Simulation summary

We ran PET-OMat-S (machine-learned potential) on CaRu2SiP (I4mm) and found that its elastic constant C44 is 68.42 GPa, its Poisson's ratio (Hill average) is 0.236, its longitudinal speed of sound in a polycrystal is 6.013 km/s, its transverse speed of sound in a polycrystal is 3.536 km/s and its elastic Debye temperature is 457.8 K.
We ran HSE12 on Pt2RhAl (P4/mmm) and found that its calculated band gap is 0.00 eV.
When ZnLa₂VO₆ (R-3, No. 148) is calculated with HSE06, the largest spin moment on one atom is 0.835 μB.
We ran r2SCAN on ferroelectric LiNbO₃ (under +2.4% shear between [0001] and [1-100]) and found that its energy relative to the unstrained cell is 1.116 meV/atom and its shear stress is 1.411 GPa.